Simulation summary

gaseous CoCp(py), name: (cyclopentadienyl)(pyridine)cobalt | ωB97M-V without VV10//ωB97X-D3(BJ) (remark: not checked against measurements) | mean static electronic polarizability 23.0 Å³
gaseous Ni(Me-amd)2, name: bis(N,N'-dimethylacetamidinato)nickel | ωB97M-V without VV10//ωB97X-D3(BJ) (remark: not checked against measurements) | mean static electronic polarizability 23.8 Å³
gaseous CoCp(SMe2), name: (cyclopentadienyl)(dimethyl sulfide)cobalt | ωB97M-V without VV10//ωB97X-D3(BJ) (remark: not checked against measurements) | mean static electronic polarizability 19.4 Å³
gaseous BMe3(SMe2), name: (dimethyl sulfide)trimethylboron | ωB97M-V without VV10//ωB97X-D3(BJ) (remark: not checked against measurements) | mean static electronic polarizability 15.4 Å³